Calculated properties

Compound & Symmetry & System & Functional & Result \\
\hline
Zr6ZnSb2 & P-62m & at a pressure of 1 GPa & PBEsol & average DOS within approximately ±0.2 eV of the Fermi level 0.636 states/eV per atom \\
Mn2Ti2CSi2 & I4/mmm & on the lattice of Mn2Zr2CSi2 & HSE06 & theoretical band gap 0.00 eV \\
ordered In0.2Ga0.8P & Cm & - & r2SCAN & effective mass of electrons 0.31 m0 \\
SnGe3O8 & C2/m & -2% uniaxial strain along [100] & GLLB-SC & theoretical band gap 3.33 eV \\